Computed values

- beta-trisilicon tetranitride, pair made of a germanium-for-silicon substitution and a carbon-for-silicon substitution, spin magnetic moments of 1 and 0 μB in charge states -1 and -2, respectively: DD-r2SCAN + one-dimensional multiphonon theory with HSE06 coupling (remark: such values missed their lab check badly, and real capture can be far faster) σ_n (direct multiphonon, 300 K, q = -1) 3.4e-17 cm²
- single Cl atom on CoAl(110) (Al/Co termination) with 5.5 preadsorbed C₂H₅ per nm², surface cell area 0.91 nm²: rev-vdW-DF2 (remark: this method missed its lab check on clean surfaces; the layer rearranges into a higher form than its reference, and a lower one may exist; the search may have missed a lower arrangement of the layer) adsorption energy E_ads (negative = bound) -3.42 eV, weakening of adsorption relative to the clean surface (positive if weaker) 0.40 eV
- Si–Ge bond scission in Si(OH)₃-GeH₃, a molecular model of SiGe, via acidic hydrolysis with H₃O⁺ in water, with 3 extra explicit water molecules and 1 M etchant, via an associative route: LC-ωPBE-D3(BJ)/SMD//B3LYP-D4 (remark: this method missed its lab check; in ωB97M-V/SMD it lies below a neighboring minimum, so is no barrier from that side; probably too high, as the hydronium must stay beside the bond) G(TS3, 3 H transfers) − ΣG(isolated reactants) at 25 °C 112.1 kJ mol⁻¹
- H-terminated Si(100)-(2×1) (one H per dimer atom), band of the antisymmetric stretch of H bonded to two B (the higher in wavenumber of 2 such; one mode per cell) at the reacting site after the step Si-H* + B2H6 → Si-B2H5* + H2, cell area 1.2 nm²: rev-vdW-DF2 (remark: the product may have lower forms) ν̃_harm 1763 cm-1
- interfacial diffusion of Al along the Ti-terminated Rh(111)–TiN(111) coincidence boundary, 16:13 coincidence cell, rotation angle 13.9°, TiN strained by -0.4% and -0.4%: r²SCAN (remark: this method missed its lab check; an idealized interface; metastable, as the host can rebuild around the defect) activation enthalpy of diffusion in the [1̄01] direction, including any defect formation enthalpy 3.20 eV, activation enthalpy of diffusion in the [12̄1] direction, including any defect formation enthalpy 3.20 eV, minimum activation energy over directions, referenced to bulk diffusion -0.26 eV, Q_gb,min − Q_bulk + E_seg -0.25 eV
- wurtzite GaN [P63mc], Al on Ga's site next to Mn on Ga's site, charge -1, spin 5/2, about C1 symmetry: DD-PBE0 on HSE06 geometries N↑ − N↓ summed over all Al atoms 0.01 electrons, N↑ − N↓ summed over all Ga atoms 0.11 electrons, N↑ − N↓ summed over all Mn atoms 4.53 electrons, N↑ − N↓ summed over all N atoms 0.35 electrons
- α-cristobalite SiO2(101) with 4.9 single silanols per nm², Sb atom (in C6H18Cl2GeSbSi2; bonded to Ge and 2 Si) of the adsorbed product of the step O-GeCl3* + Sb(SiMe3)3 → O-GeCl2(Sb(SiMe3)2)* + SiMe3Cl (earlier: GeCl4 binds at O-H and loses Cl as HCl), coverage 0.61 per nm²: r2SCAN ΔSCF on r2SCAN+rVV10 geometries (remark: not checked against measurements; the product may have lower forms) initial-state part of the Sb 3d5/2 shift (relative to Sb bonded to 3 Si in gaseous Sb(SiMe3)3) 1.55 eV
- perovskite-type BaZrO₃ incorporating 1 Sc on the Zr sublattice and 1 H in the interstices per 8 formula units, cell relaxed to zero stress, most favorable configuration found, in space group Pm, pseudocubic coordinate system with a ≤ b ≤ c: r2SCAN+rVV10 (remark: not checked against measurements; includes local shifts around the defects) polar displacement parallel to a averaged over zirconium sites 0.001 Å, mean Zr polar displacement along the b axis 0.021 Å, average c-axis polar displacement of zirconium atoms 0.000 Å, ionic polarisation using formal charges 0.7 μC/cm²